Calculated properties

Within EAM (force field), B2 PtAl (Pm-3m) is found to have a C11 of 46.72 GPa, a C12 of 122.7 GPa and a C44 of 33.99 GPa.

HfWSi₂C₄ (P3m1) was studied in DFT-PBEsol (remark: doubtful: the cell is unstable against strain in DFT), where its C11 equals 326.4 GPa, its C12 equals 108.5 GPa, its C13 equals 134.3 GPa, its C33 equals 405.6 GPa and its C44 equals -18.97 GPa.

Within DFT-r2SCAN, Zn₃Al₃Ga₂ (R3̄m) (remark: doubtful) is found to have a C11 of 68.40 GPa, a C13 of 94.17 GPa, a C33 of 101.8 GPa and a C44 of 20.26 GPa.

ScPd5Zn4 (P4/mmm) was studied in PET-OMAD-S (machine-learned potential), where its C11 equals 135.6 GPa, its C12 equals 149.7 GPa, its C13 equals 128.6 GPa, its C33 equals 185.3 GPa and its C44 equals 65.85 GPa.

Within PET-MAD-S 1.6 (machine-learned potential), SrAg₂SbAs (P4/nmm) is found to have a C11 of 78.60 GPa, a C12 of 48.54 GPa, a C13 of 55.70 GPa, a C33 of 82.58 GPa and a C44 of -7.21 GPa.

Cs₂LiCdF₆ (Fm3̄m) was studied in SevenNet-0 (machine-learned potential), where its C11 equals 23.25 GPa, its C12 equals 25.67 GPa, its C44 equals 11.13 GPa and its maximum phonon frequency at Γ (simulation cell) equals 321.5 cm^-1.

WPt2Ni (I4/mmm) was studied in EAM (force field), where its C11 equals 222.0 GPa, its C12 equals 222.8 GPa, its C13 equals 206.3 GPa, its C33 equals 296.2 GPa and its C44 equals 78.45 GPa.

Ti3Si5C8 (R3m) was studied in DFT-PBEsol (remark: doubtful: the cell is unstable against strain in DFT), where its C11 equals 375.2 GPa, its C12 equals 118.0 GPa, its C13 equals 93.60 GPa, its C33 equals 422.7 GPa and its C44 equals -20.46 GPa.

Within PET-OMat-S (machine-learned potential), SrAg₂Te₂ (P3̄m1) (remark: doubtful: the cell is unstable against strain in DFT) is found to have a C11 of 64.60 GPa, a C12 of 33.67 GPa, a C13 of 28.22 GPa, a C33 of 62.38 GPa and a C44 of -9.68 GPa.

CoSn₈ (P6̄2m) was studied in PET-OMat-S (machine-learned potential), where its C11 equals 36.04 GPa, its C12 equals 39.97 GPa, its C13 equals 36.83 GPa, its C33 equals 64.80 GPa and its C44 equals 14.86 GPa.

Within PET-MAD-S 1.6 (machine-learned potential), Mg₃Zr₄ (I4/mmm) is found to have a C11 of 88.25 GPa, a C12 of 10.42 GPa, a C13 of 44.01 GPa, a C33 of 76.88 GPa and a C44 of 41.32 GPa.

MgY2CoO6 (R-3) was studied in SevenNet-0 (machine-learned potential), where its C11 equals 196.4 GPa, its C12 equals 114.5 GPa, its C13 equals 49.89 GPa, its C33 equals 155.8 GPa and its C44 equals 7.14 GPa.

Mg3SnSe4 (I-42m) was studied in DFT-PBEsol, where its C11 equals 52.16 GPa, its C12 equals 40.27 GPa, its C13 equals 39.78 GPa, its C33 equals 48.85 GPa and its C44 equals -4.67 GPa.

BaSbAs (P3m1) was studied in PET-OMAD-S (machine-learned potential) (remark: doubtful), where its C11 equals 60.47 GPa, its C12 equals 62.63 GPa, its C13 equals 13.74 GPa, its C33 equals 57.61 GPa and its C44 equals 15.60 GPa.

Within DFT-PBEsol, MgHf₄In₅ (P4/mmm) (remark: doubtful: the cell is unstable against strain in DFT) is found to have a C11 of 170.7 GPa, a C12 of 44.33 GPa, a C13 of 63.51 GPa, a C33 of 138.6 GPa and a C44 of -20.83 GPa.

Within SevenNet-0 (machine-learned potential), LaPdZnGa₂ (I4̄m2) is found to have a C11 of 106.1 GPa, a C12 of 64.98 GPa, a C13 of 78.81 GPa, a C33 of 98.20 GPa and a C44 of -17.64 GPa.